Calculated properties

| Crystal | System | Functional | Remark | Result |
|---|---|---|---|---|
| polar o-phase (Pca21) HfO$_2$ (011) film with 10 layers of metal ions and vacuum on both sides | polar axis [001], no adsorbates | r2SCAN+rVV10 | the same calculation in HSE06 missed its lab check; it may have no barrier to the lower form; only metastable; the k-mesh can miss a band edge | ionisation energy from the bulk band edge (polarisation's positive face) 4.97 eV; bulk-based ionization potential (IP) of the negative polar face 7.90 eV |
| a free-standing (001) film of 6 cation layers cut from polar orthorhombic (Pca21) Hf0.5Zr0.5O2 | polar axis c, Hf and Zr in alternate planes, with 1 × (F⁻ added on the positive face and H⁺ added on the negative face) per 26 Å² cell | one-shot HSE06 on r2SCAN+rVV10 orbitals and geometries | not checked against measurements; sensitive to the arrangement of H; the k-mesh can miss a band edge | ionisation energy E$_I$ on the P+ side 7.13 eV; ionisation potential at the negatively polarised face 7.14 eV; P+ surface electron affinity 2.21 eV; EA (negative polar face) 2.22 eV; calculated E$_{gap}$ (counting any surface states) 4.93 eV |
| a free-standing (110) film of 8 cation layers cut from monoclinic (P21/c) ZrO2 | at -3% biaxial strain, bare | r2SCAN+rVV10 | not checked against measurements; the k-mesh can miss a band edge | mean ionization potential (IP) of the top and bottom surfaces 5.90 eV; electron affinity averaged over both surfaces 1.84 eV; calculated E$_{gap}$ (counting any surface states) 4.07 eV |
| isolated TiO$_2$(001) slab of 6 cation layers cleaved from bulk anatase (I41/amd) | 2 by 2 cell, each surface having taken up 3 HF for every 57 Å² | r2SCAN+rVV10 | not checked against measurements; sensitive to the arrangement of H; the k-mesh can miss a band edge | mean ionization potential (IP) of the top and bottom surfaces 7.79 eV; electron affinity averaged over both surfaces 5.21 eV; calculated E$_{gap}$ (counting any surface states) 2.58 eV |
| 6-cation-layer free-standing (100) slab of C2/m θ-Al$_2$O$_3$ | Miller indices based on a 11.8 × 2.9 × 5.6 Å unit cell, relaxed in-plane lattice constants, areas taken before relaxation, unpassivated | r2SCAN+rVV10 | not checked against measurements; the k-mesh can miss a band edge | mean ionization potential (IP) of the top and bottom surfaces 7.18 eV; electron affinity averaged over both surfaces 1.85 eV; calculated E$_{gap}$ (counting any surface states) 5.33 eV |